CH3CHNCH3 on the Al-terminated (100) surface of NiAl | RPBE//rev-vdW-DF2 (remark: the same calculation in rev-vdW-DF2 missed its lab check on binding energies) | harmonic ΔG_ads at 200 °C, 10 Pa: -0.01 eV | harmonic ΔG_ads at 300 °C, 10 Pa: 0.27 eV | harmonic ΔG_ads at 400 °C, 10 Pa: 0.56 eV
AlCpI2 adsorbed on Al-terminated D023-ZrAl3(110) | r2SCAN+rVV10//rev-vdW-DF2 (remark: the same calculation in rev-vdW-DF2 missed its lab check on binding energies; some starts fell apart, so it may be short-lived) | harmonic ΔG_ads at 200 °C, 10 Pa: -1.05 eV | harmonic ΔG_ads at 300 °C, 10 Pa: -0.77 eV | harmonic ΔG_ads at 400 °C, 10 Pa: -0.49 eV
adsorbed CH2CHCHCH2 on silicon-terminated MoSi2(10-11) (hexagonal polymorph) | optB88-vdW//rev-vdW-DF2 (remark: the same calculation in rev-vdW-DF2 missed its lab check on binding energies) | harmonic ΔG_ads at 200 °C, 10 Pa: -0.14 eV | harmonic ΔG_ads at 300 °C, 10 Pa: 0.15 eV | harmonic ΔG_ads at 400 °C, 10 Pa: 0.43 eV
Al(C2H5)2Cl on the Al/Rh-terminated (110) surface of RhAl | rev-vdW-DF2 (remark: this method missed its lab check on binding energies) | harmonic ΔG_ads at 300 °C, 10 Pa: -0.08 eV | harmonic ΔG_ads at 400 °C, 10 Pa: 0.20 eV
AlH2(Me-amd) adsorbed on Al-terminated θ-CuAl2(001), Me-amd: N,N'-dimethylacetamidinate | r2SCAN+rVV10//rev-vdW-DF2 (remark: the same calculation in rev-vdW-DF2 missed its lab check on binding energies) | harmonic ΔG_ads at 400 °C, 10 Pa: -0.24 eV
CH2CO on the Al/Ru-terminated (110) surface of RuAl | rev-vdW-DF2 (remark: this method missed its lab check on binding energies; some starts fell apart, so it may be short-lived) | harmonic ΔG_ads at 200 °C, 10 Pa: -0.78 eV | harmonic ΔG_ads at 300 °C, 10 Pa: -0.50 eV | harmonic ΔG_ads at 400 °C, 10 Pa: -0.23 eV
Mo(CH2CHCH2)Cp(CO)2 adsorbed on Mo(111) | RPBE//rev-vdW-DF2 (remark: the same calculation in rev-vdW-DF2 missed its lab check on binding energies; some starts fell apart, so it may be short-lived) | harmonic ΔG_ads at 200 °C, 10 Pa: -0.57 eV | harmonic ΔG_ads at 300 °C, 10 Pa: -0.22 eV | harmonic ΔG_ads at 400 °C, 10 Pa: 0.11 eV
CH3CCH on the Al-terminated (10-11) surface of Ni2Al3 | optB88-vdW//rev-vdW-DF2 (remark: the same calculation in rev-vdW-DF2 missed its lab check on binding energies) | harmonic ΔG_ads at 200 °C, 10 Pa: -1.40 eV | harmonic ΔG_ads at 300 °C, 10 Pa: -1.13 eV | harmonic ΔG_ads at 400 °C, 10 Pa: -0.86 eV
Cu(P(CH3)3)Cp adsorbed on Al/Cu-terminated η2-CuAl(001) (axes b < c < a) | r2SCAN+rVV10//rev-vdW-DF2 (remark: the same calculation in rev-vdW-DF2 missed its lab check on binding energies) | harmonic ΔG_ads at 200 °C, 10 Pa: -0.61 eV | harmonic ΔG_ads at 300 °C, 10 Pa: -0.33 eV | harmonic ΔG_ads at 400 °C, 10 Pa: -0.04 eV
HI on Pt(111) | optB88-vdW//rev-vdW-DF2 (remark: the same calculation in rev-vdW-DF2 missed its lab check on binding energies; some starts fell apart, so it may be short-lived) | harmonic ΔG_ads at 200 °C, 10 Pa: 0.32 eV | harmonic ΔG_ads at 300 °C, 10 Pa: 0.53 eV | harmonic ΔG_ads at 400 °C, 10 Pa: 0.74 eV
Ti(N(CH3)2)2Cl2 adsorbed on Si-terminated C49-TiSi2(021) (axes a < c < b) | optB88-vdW//rev-vdW-DF2 (remark: the same calculation in rev-vdW-DF2 missed its lab check on binding energies; some starts fell apart, so it may be short-lived) | harmonic ΔG_ads at 200 °C, 10 Pa: 0.04 eV | harmonic ΔG_ads at 300 °C, 10 Pa: 0.38 eV | harmonic ΔG_ads at 400 °C, 10 Pa: 0.72 eV
SiF3CH3 on the Si-terminated (110) surface of Mo5Si3 | optB88-vdW//rev-vdW-DF2 (remark: the same calculation in rev-vdW-DF2 missed its lab check on binding energies) | harmonic ΔG_ads at 200 °C, 10 Pa: 0.73 eV | harmonic ΔG_ads at 300 °C, 10 Pa: 0.95 eV | harmonic ΔG_ads at 400 °C, 10 Pa: 1.17 eV
Hf(CH3)2Cp2 adsorbed on Si-terminated HfSi(210) (axes b < c < a) | r2SCAN+rVV10//rev-vdW-DF2 (remark: the same calculation in rev-vdW-DF2 missed its lab check on binding energies) | harmonic ΔG_ads at 200 °C, 10 Pa: 0.01 eV | harmonic ΔG_ads at 300 °C, 10 Pa: 0.30 eV | harmonic ΔG_ads at 400 °C, 10 Pa: 0.58 eV
CO on Rh(100) | RPBE//rev-vdW-DF2 (remark: the same calculation in rev-vdW-DF2 missed its lab check on binding energies) | harmonic ΔG_ads at 200 °C, 10 Pa: -0.51 eV | harmonic ΔG_ads at 300 °C, 10 Pa: -0.28 eV | harmonic ΔG_ads at 400 °C, 10 Pa: -0.05 eV
CH3C(CH2)CH3 adsorbed on Ni(111) | optB88-vdW//rev-vdW-DF2 (remark: the same calculation in rev-vdW-DF2 missed its lab check on binding energies) | harmonic ΔG_ads at 200 °C, 10 Pa: 0.22 eV | harmonic ΔG_ads at 300 °C, 10 Pa: 0.49 eV | harmonic ΔG_ads at 400 °C, 10 Pa: 0.75 eV
SiF2 on Ir(100) | r2SCAN+rVV10//rev-vdW-DF2 (remark: the same calculation in rev-vdW-DF2 missed its lab check on binding energies) | harmonic ΔG_ads at 200 °C, 10 Pa: -2.70 eV | harmonic ΔG_ads at 300 °C, 10 Pa: -2.44 eV | harmonic ΔG_ads at 400 °C, 10 Pa: -2.19 eV
HCHO_ad on N-term. ε-TaN(10-11) | optB88-vdW//rev-vdW-DF2 (remark: the same calculation in rev-vdW-DF2 missed its lab check on binding energies) | harmonic ΔG_ads at 200 °C, 10 Pa: -1.89 eV | harmonic ΔG_ads at 300 °C, 10 Pa: -1.62 eV | harmonic ΔG_ads at 400 °C, 10 Pa: -1.36 eV
surface fragment Al(Me-amd)(CH3)2 on the Al/Co-terminated (110) face of CoAl, Me-amd: N,N'-dimethylacetamidinate | rev-vdW-DF2 (remark: this method missed its lab check on binding energies; a bond is so stretched that an adsorbate may be little more than its pieces) | harmonic ΔG_ads at 300 °C, 10 Pa: -0.11 eV | harmonic ΔG_ads at 400 °C, 10 Pa: 0.21 eV
Ru(10-15)-adsorbed BH2N(C(CH3)(NCH3))(CH3) | RPBE//rev-vdW-DF2 (remark: the same calculation in rev-vdW-DF2 missed its lab check on binding energies; a lower, chelated state may have been missed) | harmonic ΔG_ads at 200 °C, 10 Pa: -0.06 eV | harmonic ΔG_ads at 300 °C, 10 Pa: 0.26 eV
ScCp3 adsorbed on Sc/Si-terminated ScSi(010) (axes c < a < b) | r2SCAN+rVV10//rev-vdW-DF2 (remark: the same calculation in rev-vdW-DF2 missed its lab check on binding energies; an adsorbate's ring lies on the surface, and has nearly left its metal) | harmonic ΔG_ads at 200 °C, 10 Pa: -0.62 eV | harmonic ΔG_ads at 300 °C, 10 Pa: -0.33 eV | harmonic ΔG_ads at 400 °C, 10 Pa: -0.05 eV